First-principles data

Task: estimate the r2SCAN result for the neutral $\mathrm{Vac_{Y}}$ defect in YLu$_{2}$TaO$_{7}$ in Cmcm (relative to the pure elements, supercell of 44 atoms).
Answer: formation enthalpy 14.50 eV